Formula; Space group; System; Method; Remark; Density of states at the Fermi level [states/(eV atom)]; E − E_perfect per atom [eV/atom]
orthorhombic dinickel silicide; Pnma; disorder due to antisite defects, long-range order parameter 0.74, where 1 is ordered and 0 random; LDA on PBEsol geometries; a cell changed shape, which a film might not allow; 0.55; 0.156